An unsupported 1.85-nm-thick nanosheet with (111) faces, made of TiAl (P4/mmm, tetragonal) (hkl in the 4-atom cell basis, number of atomic layers = 8) was studied in DFT-r2SCAN (remark: magnetic here, unlike the bulk, perhaps spuriously), where its geometry-optimised interlayer separation (layers 1 and 2 from the top) equals 2.305 angstrom, its geometry-optimised interlayer separation (layers 2 and 3 from the top) equals 2.313 angstrom and its geometry-optimised interlayer separation (layers 3 and 4 from the top) equals 2.316 angstrom.